[PBE] CoAgInSb (Pmn2₁): volume per atom = 20.4 Å³ per atom
[PBE] potassium pentaselenide (K₂Se₅) (P2₁2₁2₁): ΔEf = -0.58 eV/atom
[PBE] SbRuFe₂O₆ (R3): volume per atom = 11.5 Å³ per atom
[PBEsol] Pb₃ZrTi₂O₉ (Pmm2), (010) biaxial strain, ε = -4.5%: distance from Zr to its farthest first-shell neighbor = 2.162 Å, lattice strain Δd/d0 of the (010) planes = 3.335 %
[r²SCAN] GeSi₂ (P3̄m1), (0001) biaxial strain, ε = +3.6% (remark: without LO-TO splitting): highest phonon wavenumber at q = 0 (without LO–TO splitting) = 488 cm-1
[CHGNet 0.3.0 (machine-learned potential)] PtSnS (P213), +3.38% shear strain between [110] and [001]: E_strained − E_unstrained = -0.725 meV/atom, shear stress component = -0.014 GPa
[PBEsol] Si5C4Ge (I-4m2), +1.5% uniaxial strain along [001]: E_strained − E_unstrained = 2.167 meV/atom, σ_uniaxial (tensile > 0) = 2.974 GPa
[PBE] Ba4BiSb (Cmcm): computed E_gap = 0.00 eV